First-principles data

According to DFT (PBEsol), AgAlIn₂ (Amm2) (remark: without LO-TO splitting) has a top optical phonon of 267 cm⁻¹.

According to MACE-MPA-0 (machine-learned potential), Co₂PdPt₅ (I4/mmm) (uniaxial strain ε = -1.2% along [001]) (remark: without LO-TO splitting) has a top optical phonon of 228 cm⁻¹.

At the r2SCAN meta-GGA level, Na₂MgPbSe₄ (I4̄) (P = 1 GPa) (remark: without LO-TO splitting) shows a top optical phonon of 316 cm⁻¹.

According to vdW-DF-C09, La₂Rh (R3̄m) (remark: without LO-TO splitting) has a top optical phonon of 144 cm⁻¹.

According to optPBE-vdW, CsCuSe (Cmcm) (uniaxial strain ∥ [100]: +2.4%, transverse dimensions constant) (remark: without LO-TO splitting) has a top optical phonon of 309 cm⁻¹.

At the PET-MAD-S 1.6 (machine-learned potential) level, CdIn₂PbO₆ (R3̄) (remark: without LO-TO splitting) shows a top optical phonon of 614 cm⁻¹.

According to PET-OMat-S (machine-learned potential), Zn₂GaNO₂ (Cmc2₁) (remark: without LO-TO splitting) has a top optical phonon of 674 cm⁻¹.

According to DFT-LDA, Ti2Ni (I4/mmm) (+1.2% biaxial strain in the (001) plane) (remark: without LO-TO splitting) has a top optical phonon of 331 cm⁻¹.

At the DFT (PBEsol) level, Ir₃CuAl₄ (P4/mmm) (in the Co₃CuAl₄ lattice) (remark: without LO-TO splitting) shows a top optical phonon of 517 cm⁻¹.

At the MACE-MPA-0 (machine-learned potential) level, CsCuS (Cmcm) (remark: without LO-TO splitting) shows a top optical phonon of 388 cm⁻¹.

At the DFT (PBEsol) level, Ga₃NPAs (P3m1) (remark: without LO-TO splitting) shows a top optical phonon of 565 cm⁻¹.

According to r2SCAN meta-GGA, InB₅P₆ (R3) (remark: without LO-TO splitting) has a top optical phonon of 768 cm⁻¹.